Computed values

r2SCAN+rVV10 gives BaY2F8 in C2/m a shear modulus G of 39 GPa and a tensile modulus of 104 GPa.

DFT-r2SCAN predicts that Cu1 Ga1 Se3 Zn1 in Cm, #8 has a compression modulus of 67 GPa.

DFT-HSE06 gives SmAgO2 in R-3m (remark: 4f moments left out) a net magnetic moment μ of 0.00 μB/atom.

DFT-HSE06 gives N1 O4 Y1 in Pcca, #54 a calculated bandgap of 4.58 eV.

the study of a defect in HSE06 (with r2SCAN's lattice and size correction) predicts that the F_O defect in B2 Ca1 Hf1 O6 in R-3, #148 has an acceptor transition level of the defect above the valence band maximum (HSE06) of 5.42 eV, a deepest defect transition level measured from the nearer of the VBM and CBM (HSE06) of 1.58 eV and an EC − ED of the dopant (HSE06) of 1.58 eV.

DFT-HSE06 gives Cu2 Ge1 Mg1 Te4 in I-42m, #121 a calculated bandgap of 0.88 eV.

DFT-r2SCAN predicts that O1 Zr3(20-21) surface in P6322, #182 has a surface energy of 1.96 J m⁻².

DFT-r2SCAN gives AlB2-type MgB2(0001) surface a r2SCAN E_ads(N2, molecular) of -0.36 eV.